DFT results

When GaN (P63mc) with Hf on 6.25% of the Ga sites (2.7×10²¹ cm⁻³) (periodic array of neutral dopants, at the undoped r2SCAN lattice, no spin-orbit coupling) is calculated with LAK on r²SCAN geometries (remark: the same calculation in HSE06 missed its lab check; the mass is rough, as the band is strongly mixed), the optical effective mass of the electrons is 0.747 m_e and the unscreened plasma energy is 2.25 eV.
When BP (F-43m) with C replacing 1.56% of the B atoms (6.7×10²⁰ cm⁻³) (periodically repeated neutral dopants, lattice constants fixed at the undoped r2SCAN values, no SOC) is calculated with HSE06 on r²SCAN geometries (remark: this method missed its lab check; the mass is rough, as the band is strongly mixed), the optical effective mass of the electrons is 0.364 m_e and the unscreened plasma energy is 1.59 eV.